Calculated properties

We ran HSE on Cu$_3$Ag$_3$P$_2$S$_8$(01-1) surface in P1 (top layer Ag, then S, from the bulk band edges) and found that its ionization potential is 5.89 eV. We ran r²SCAN on β-Ca$_2$SiO$_4$(010) surface (top layer half a layer of Ca$_2$O$_2$, then CaO$_2$, Si, 2 O, Si, CaO$_2$ and Ca$_2$O$_2$, from the bulk band edges) and found that its ionization potential is 5.03 eV. When MnSrBaSe$_3$(100) surface in Pnma (top layer Sr, then Se, Ba, Se, Mn and Se, from the bulk band edges) is calculated with HSE, the ionization potential is 3.34 eV. We ran HSE on Ca$_3$PI$_3$(310) surface in I4$_1$32 (top layer half a layer of I, then Ca, from the bulk band edges) and found that its ionization potential is 5.43 eV. When BeZn$_3$Se$_4$(110) surface in I-42m (top layer ZnBeSe$_2$, then Se, from the bulk band edges) is calculated with HSE, the ionization potential is 6.39 eV. When BiN$_2$F$_3$(012) surface in P2$_1$/m (top layer Bi, then NF, from the bulk band edges) is calculated with HSE, the ionization potential is 8.08 eV. When Hf$_2$N$_2$S(011) surface in Immm (top layer N, then Hf, from the bulk band edges) is calculated with HSE, the ionization potential is 5.93 eV. We ran HSE on AlInN$_2$(110) surface in Pna2$_1$ (top layer In, then N, from the bulk band edges) and found that its ionization potential is 6.16 eV. We ran r²SCAN on Sc$_2$Se$_2$S(010) surface in C2/m (top layer ScSe$_2$, then Sc$_2$S$_2$, from the bulk band edges) and found that its ionization potential is 5.50 eV. We ran r²SCAN on Ir$_4$Ge$_5$(100) surface in P-4c2 (top layer half a layer of Ge, then Ge and Ge, from the bulk band edges) and found that its ionization potential is 4.65 eV. When the (001) surface of EuAl3(BO3)4 in C2 (ending in O over O and B, from the bulk band edges) is calculated with r²SCAN, the ionization potential is 7.12 eV. When Be$_2$SeS(102) surface in I-42d (top layer Be$_2$SeS, then Be$_2$SeS, from the bulk band edges) is calculated with r²SCAN, the ionization potential is 6.41 eV. When the (10-10) surface of La2TeS2 in P-3m1 (ending in half a plane of Te over LaS, from the bulk band edges) is calculated with r²SCAN+rVV10, the ionization potential is 5.62 eV. We ran r²SCAN on the (001) surface of MnTiVSe2S2 in Cm (ending in Se over TiS, from the bulk band edges) and found that its ionization potential is 5.02 eV. When the (001) surface of CaPdF4 in I4/mcm (ending in half a plane of Pd over 2 F, from the bulk band edges) is calculated with r²SCAN, the ionization potential is 6.95 eV. When NH$_4$LiSO$_4$(110) surface in Pna2$_1$ (top layer O, then 2 H, from the bulk band edges) is calculated with r²SCAN, the ionization potential is 6.81 eV. When the (101) surface of HfTi2Pt4Sb4 in I-42m (ending in Sb over Pt, from the bulk band edges) is calculated with r²SCAN, the ionization potential is 5.04 eV. We ran HSE on PtSr$_4$O$_6$(10-11) surface in R-3c (top layer Sr, then O, from the bulk band edges) and found that its ionization potential is 4.66 eV. When the (101) surface of NbVO5 in Pnma (ending in O over 2 O and V, from the bulk band edges) is calculated with r²SCAN, the ionization potential is 9.39 eV. When the (10-14) surface of LiNO3 in R-3c (ending in O over LiNO, from the bulk band edges) is calculated with HSE, the ionization potential is 8.66 eV. We ran r²SCAN on Sr$_2$Ge$_3$O$_8$(100) surface in C2/m (top layer Sr, then O, from the bulk band edges) and found that its ionization potential is 2.64 eV. When the (010) surface of SrFe3(P2O7)2 in P21/c (ending in O (out of FeO2) over O, P, O, FeO (out of FeO2) and O, from the bulk band edges) is calculated with HSE, the ionization potential is 7.51 eV. When the (100) surface of CaAl4O7 in C2/c (ending in half a plane of CaO over AlO2, from the bulk band edges) is calculated with r²SCAN, the ionization potential is 6.56 eV. When Ag$_4$P$_2$S$_7$(11-1) surface in C2/c (top layer Ag, then S, from the bulk band edges) is calculated with HSE, the ionization potential is 5.98 eV.